DFT results

Calculations on the Hf_Ca defect (14-fold site) in SrCa8Mg4 intermetallic in C2/m (site fraction 1/16) with r2SCAN+SOC (remark: doubtful: it includes the strain energy of another functional's geometry) yield a ΔE_sub of 2.16 eV.

Calculations on Zn substituting for Si (site 4 of 4) in NbW3Si8 in P4/mmm (1 in 32) with GGA-PBEsol yield a ΔE_sub of 1.33 eV.

Calculations on the O_N defect (next to 5 Ti and 1 V) in VTi5C3N3 in Pm (site fraction 1/6) with GGA-PBEsol yield a ΔE_sub of -1.89 eV.

With r²SCAN, we obtain for the Bi_Ag defect in 3R-silver indium oxide (site fraction 1/7) a ΔE_sub of 0.51 eV.

Calculations on the Pt_Sn defect in tin titanium oxide (Sn2TiO4) in P42/mbc (site fraction 1/8) with r²SCAN yield a ΔE_sub of 4.23 eV.

With GGA-PBEsol, we obtain for Pb substituting for Mg in MgRu2Ge2 in I4/mmm (1 in 5) a ΔE_sub of 1.26 eV.

With PET-OMat-S (machine-learned potential), we obtain for the Mn_P defect in Cu2AgPS4 in Pmn21 (site fraction 1/4) a ΔE_sub of -0.24 eV.

With mBEEF, we obtain for the Ni_Co defect (site 2 of 4) in TaNbW2Co8 intermetallic in P3m1 (site fraction 1/24) (remark: doubtful: it includes the strain energy of another functional's geometry) a ΔE_sub of -0.05 eV.

With SevenNet-0 (machine-learned potential), we obtain for the Cd_Ag defect (site 4 of 6) in AuAg3In2 intermetallic in P3m1 (site fraction 1/24) (remark: doubtful: it relaxed to a cell whose proportions differ from the given one's by over 8%) a ΔE_sub of -0.19 eV.

With vdW-DF3-opt2, we obtain for the In_Si defect in Ag2SrSiTe4 in I222 (site fraction 1/4) (remark: doubtful: it includes the strain energy of another functional's geometry) a ΔE_sub of -0.49 eV.

With GGA-PBEsol, we obtain for the Na_Mg defect in magnesium copper aluminum selenide (Mg2CuAlSe4) in I-42m (site fraction 1/8) a ΔE_sub of 1.55 eV.

With GGA-PBEsol, we obtain for the Lu_Y defect in YBa2B2O6Cl in P21/m (site fraction 1/4) a ΔE_sub of 0.21 eV.

With SOGGA, we obtain for the Hf_Cu defect (site 1 of 2) in kesterite-type copper zinc tin selenide (site fraction 1/10) (remark: doubtful: it includes the strain energy of another functional's geometry) a ΔE_sub of 0.03 eV.

Calculations on Te substituting for Se in Cu2HgGeS3Se in Cm (1 in 4) with DFT-LDA (remark: doubtful: it includes the strain energy of another functional's geometry) yield a ΔE_sub of 0.58 eV.

Calculations on the Ir_Co defect in strontium cobalt tantalum oxide (Sr2CoTaO6) in Fm-3m (site fraction 1/4) with r2SCAN+rVV10 (remark: doubtful) yield a ΔE_sub of 3.26 eV.

With PET-OMAD-S (machine-learned potential), we obtain for the Li_Pb defect in plumbic oxide in Pnma (site fraction 1/8) a ΔE_sub of 3.48 eV.

With GGA-PBEsol, we obtain for the Lu_Yb defect in YbHg intermetallic in Pm-3m (site fraction 1/16) (remark: doubtful) a ΔE_sub of 0.17 eV.

With r2SCAN+rVV10+SOC, we obtain for the Hf_Sr defect in strontium cobalt palladium nitride (Sr2CoPdN) in P4/mmm (site fraction 1/12) (remark: doubtful: it includes the strain energy of another functional's geometry) a ΔE_sub of -0.46 eV.

With r2SCAN+rVV10, we obtain for W substituting for Te in α-TeO2 in P41212 (1 in 8) (remark: doubtful: it includes the strain energy of another functional's geometry) a ΔE_sub of -0.92 eV.

Calculations on the Mo_Al defect in AlNb2C MAX phase (site fraction 1/8) with r²SCAN (remark: doubtful) yield a ΔE_sub of 1.90 eV.

Calculations on the Bi_Ge defect (site 1 of 2) in germanium-III (site fraction 1/48) with DFT-LDA (remark: doubtful: it includes the strain energy of another functional's geometry) yield a ΔE_sub of 0.94 eV.

With PET-OMAD-S (machine-learned potential), we obtain for the Ge_P defect in Al2BP2As in I-4m2 (site fraction 1/18) a ΔE_sub of 1.40 eV.

With rev-vdW-DF2, we obtain for the Na_In defect in tetragonal silver indium disulfide (site fraction 1/8) (remark: doubtful: it includes the strain energy of another functional's geometry) a ΔE_sub of 1.14 eV.

With r2SCAN+rVV10, we obtain for Co substituting for Cu in L10 AuCu in P4/mmm (1 in 16) (remark: doubtful) a ΔE_sub of 0.81 eV.